First-principles data

An O atom (neighbours Zn at 1.97 Å (which has 4 O), Ga at 2.01 Å (6 O), In at 2.11 Å (5 O), In at 2.54 Å (5 O)) in amorphous InGaZnO4 (a-InGaZnO4) (defect-free, quenched sample 5, 1 eV broadening, energy scale calibrated to ZnO's measured peak) was studied in LAK with a full core hole on r2SCAN geometries (remark: such values missed their lab check; a learned potential made the glass), where its onset of the O K-edge absorption (where the cross-section reaches 0.25 Mb) equals 531.69 eV, its centroid of the O K-edge absorption (over 528 to 548 eV) equals 538.42 eV, its peak energy of the O K-edge absorption (1st of 5 peaks) equals 533.0 eV, its peak energy of the O K-edge absorption (2nd of 5 peaks) equals 535.0 eV, its peak energy of the O K-edge absorption (3rd of 5 peaks) equals 538.5 eV and its peak energy of the O K-edge absorption (4th of 5 peaks) equals 543.6 eV.